Simulation summary

K2SiAs2 (Ibam) (temperature: 50) was studied in Boltzmann equation in r2SCAN, where its average lattice thermal conductivity at 50 K from the Boltzmann transport equation with r2SCAN equals 12.05 W/m-K, its lowest directional κ$_L$ at 50 K (r2SCAN, phonon BTE) equals 6.99 W/m-K, its r2SCAN Boltzmann-transport lattice thermal conductivity anisotropy (highest/lowest direction) at 50 K equals 2.74, its r2SCAN BTE mode-averaged phonon linewidth normalized by frequency at 50 K equals 0.32 % and its off-diagonal fraction κ$_{OD}$/κ$_L$ at 50 K (BTE, r2SCAN) equals 0.20 %.